| Compound | Symmetry | Case | Theory | Remark | Total reaction energy per atom removed [eV] |
|---|---|---|---|---|---|
| surface-fluorinated monoclinic ZrO2(-111) (F coverage: 18.0 atoms/nm²) | - | reaction Zr* + 4 F* + 4 HCOOH(g) → Zr vacancy + Zr(HCOO)4(g) + 4 HF(g) at a top Zr atom (originally bonded to 6 F; already out on the surface, 6.4 Å from its lattice site), 1.33 nm² cell of a rebuilt version of the surface | RPBE//r2SCAN+rVV10 | r2SCAN+rVV10 missed its lab check on which materials etch; the last uptake includes an O atom's return to its site; the surface has many rebuilt forms, and lower ones may exist; the surface is metastable, as it has a lower form | 2.75 |
| CuCl bulk | F-43m | etch reaction CuCl(s) + CH4(g) → Cu(CH3)(g) + HCl(g) | ωB97M-V//r2SCAN+rVV10 | only r2SCAN+rVV10 has a lab check's verdict | 3.90 |